{"formula": "Mg2Co5PtB2", "sg": "P4/mbm", "xc": "r2SCAN", "magnetisation [T]": 0.43, "spin polarisation at Fermi level [%]": -13}
{"formula": "trigonal BaMnUO6", "sg": "P312", "xc": "r²SCAN+U shifted to the HSE06 gap", "refractive index at 589 nm (across c)": 2.22, "refractive index at 589 nm (along c)": 2.01}
{"formula": "monoclinic Rb2Sc2PaSe6", "sg": "C2/m", "xc": "r²SCAN+rVV10", "other spins edge below the valence band top [eV]": 1.61, "other spins edge above the conduction band bottom [eV]": 0.08}
{"formula": "hexagonal Hf3Co2IrGa3", "sg": "P-62m", "xc": "r2SCAN", "magnetisation [T]": 0.022, "spin polarisation at Fermi level [%]": 6}
{"formula": "orthorhombic SrPtAl3", "sg": "Pnma", "xc": "r2SCAN", "calculated band gap with spin-orbit coupling [eV]": 0.00}
{"formula": "K4Mo2O6S2·3H2O", "sg": "C2/c", "xc": "r2SCAN", "elastic constant (C11) [GPa]": 40.7, "elastic constant (C12) [GPa]": 15.8, "elastic constant (C13) [GPa]": 16.3, "elastic constant (C22) [GPa]": 39.6, "elastic constant (C23) [GPa]": 19.1, "elastic constant (C33) [GPa]": 29.6}
{"formula": "FeSbTe", "sg": "P2/m", "xc": "r2SCAN", "nearest neighbours (Fe–Te) [Å]": 2.54, "nearest neighbours (Fe–Sb) [Å]": 2.60}
{"formula": "Li4CoMnO6", "sg": "C2", "xc": "r²SCAN+U", "field gradient Vzz (Co) [×10²¹ V/m²]": -18.2, "field gradient's asymmetry (Co)": 0.03, "quadrupole coupling size (Co) [MHz]": 185, "highest NQR line (Co) [MHz]": 39.6, "field gradient Vzz (Mn) [×10²¹ V/m²]": 1.45, "field gradient's asymmetry (Mn)": 0.18}
{"formula": "hexagonal BaMg3Au2", "sg": "P6/mmm", "xc": "r2SCAN", "mean Bader charge (Ba) [e]": 1.20, "mean Bader charge (Mg) [e]": 1.25, "mean Bader charge (Au) [e]": -2.48}
{"formula": "monoclinic Sr6As2PI3", "sg": "C2/m", "xc": "r²SCAN+rVV10", "field gradient Vzz (As) [×10²¹ V/m²]": 3.61, "field gradient's asymmetry (As)": 0.00, "quadrupole coupling size (As) [MHz]": 27.2, "highest NQR line (As) [MHz]": 13.6, "field gradient Vzz (P) [×10²¹ V/m²]": 1.52, "field gradient's asymmetry (P)": 0.01}
{"formula": "monoclinic Cs2MnPu2Se6", "sg": "C2/m", "xc": "r²SCAN+rVV10", "magnetic moment [μB/atom]": 1.18}
{"formula": "cubic MgHfPdCu", "sg": "F-43m", "xc": "r2SCAN", "nearest neighbours (Hf–Pd) [Å]": 2.77, "nearest neighbours (Mg–Cu) [Å]": 2.77, "nearest neighbours (Mg–Pd) [Å]": 2.77}